Calculated properties

Within r2SCAN, tetragonal chromium monoboride is found to have an elastic shear modulus of 244 GPa and an E-modulus of 562 GPa.
Within r2SCAN, LiSrAgSiS4 (I-4) is found to have a B0 of 50 GPa.
ordered Mg1.5Hg0.5Ag (P-3m1, no. 164) was studied in r2SCAN+rVV10 (remark: 68% if the elements aren't told apart), where its Wulff area fraction of the main facet family equals 38 %.
Ruddlesden-Popper Ba2ZrO4 was studied in DD-RSH-CAM with spin-orbit coupling, where its calculated Eg^dir − Eg (DD-RSH-CAM) equals 0.20 eV.
Al1 N1 Ta3 (130) (Cmcm, no. 63) was studied in r2SCAN, where its work function φ equals 4.22 eV.
Within r2SCAN, Ca2NdNbO6 (P21/c) is found to have a B0 of 141 GPa.
In2 Mg1 Zr1 (I4/mmm, no. 139) was studied in r2SCAN+rVV10, where its ρ_calc equals 6.58 g/cm^3, its E_compound − E_competing phases equals 99 meV atom⁻¹, its cohesive energy equals 3.56 eV/atom and its density of states at the Fermi level equals 0.48 per eV per atom.
O1 Pb2 Ti6 (P-3m1, no. 164) was studied in r2SCAN, where its maximum atomic magnetic moment μ_max equals 0.40 Bohr magnetons, its magnetization equals 0.00 T, its modulus of the electron spin polarization P(EF) equals 0.00 % and its energy by which FM order is favored over the best competing order equals -4 meV per magnetic atom.
Ag2 Cl6 Sn1 (R-3, no. 148) was studied in r2SCAN+rVV10, where its elastic shear modulus equals 10 GPa and its E-modulus equals 25 GPa.
Within PBEsol, Al1 Li1 Mg1 Pt1 (331) (F-43m, no. 216) is found to have a specific surface energy of 1.23 J/m².
Within r2SCAN, C1 Nb1 V2 (Cmcm, no. 63) is found to have a ΔEf of -0.42 eV/atom.
The (110) surface plane of silver iodide (AgI) (F-43m, no. 216) was studied in r2SCAN+rVV10, where its χ (semilocal DFT) equals 4.38 eV and its ionization potential (semilocal DFT) equals 6.13 eV.